DFT results

Task: estimate the r2SCAN+rVV10 result for a slab model of the orthorhombic Pca21 Hf0.5Zr0.5O2 (111) surface (free-standing, 5 cation layers) (polar axis c, Hf and Zr in alternate planes, with 1 NH3 taken up on each face per 45 Å² cell) (remark: not checked against measurements).
Answer: mean d(M–O_4c) at the P⁺ surface 2.18 Å and mean QTAIM charge of O with 4 nearest-neighbour cations at the polarisation's positive face -1.35 e